Computed values

transition-state theory on rev-vdW-DF2//r²SCAN+rVV10 predicts that the etch step (*O)3Si(CH3) + HF(g) + NH3(g) → (*O)2SiF(CH3) + *OH + NH3(g) (HF breaking the Si-O back bond, with NH3 as the proton's relay) on (101) α-cristobalite SiO2 bearing 4.9 CH3 groups bonded to Si per nm² (in-plane cell area of 1.63 nm²) (remark: r2SCAN+rVV10 missed its lab check on barriers; the saddle may be that of another motion) has a log base 10 of the per-second reaction rate constant of the adsorbed species at 25 °C of -9.0, a log base 10 of the per-second reaction rate constant of the adsorbed species at 250 °C of -0.5 and a log base 10 of the per-second reaction rate constant of the adsorbed species at 600 °C of 4.0.
transition-state theory on RPBE//r²SCAN+rVV10 predicts that the reaction H* + H* → H2(g) (recombinative desorption) at two top atoms that face each other across a trough (Si-H and Ge-H) on hydrogen-terminated Si(110) surface (surface supercell of 1.25 nm²) (remark: r2SCAN+rVV10 missed its lab check on barriers) has a log10(k/s⁻¹) at 400 °C of -0.2, a log10(k/s⁻¹) at 600 °C of 3.2, a log10(k/s⁻¹) at 800 °C of 5.4 and a log10(k/s⁻¹) at 1000 °C of 6.9.
transition-state theory on rev-vdW-DF2//r²SCAN+rVV10 gives the reaction O-InEt2* + H2O → O-InEt(OH)* + C2H6 (co-reactant's ligand exchange; following O-H* + InEt3 → O-InEt2* + C2H6; the grafted In is bonded to one O and one OH of the surface) on hydroxylated rutile SnO2(110) with 4.7 terminal OH and 4.7 bridging OH per nm² (surface supercell of 1.29 nm²) (remark: r2SCAN+rVV10 missed its lab check on barriers; a higher saddle may lie on the way; sensitive to the slab's thickness) a log10[k(300 °C)/s⁻¹], starting from the adsorbed state of 5.5 and a log10[k(400 °C)/s⁻¹], starting from the adsorbed state of 6.6.
transition-state theory on rev-vdW-DF2//r²SCAN+rVV10 predicts that the reaction WF6 → WF5* + F* (dissociative adsorption) on monoclinic-phase HfO2(-111) with no adsorbates (surface supercell of 1.31 nm²) (remark: r2SCAN+rVV10 missed its lab check on barriers) has a log10[k(100 °C)/s⁻¹], starting from the adsorbed state of 9.4, a log10[k(200 °C)/s⁻¹], starting from the adsorbed state of 10.1, a log10[k(300 °C)/s⁻¹], starting from the adsorbed state of 10.6 and a log10[k(400 °C)/s⁻¹], starting from the adsorbed state of 10.9.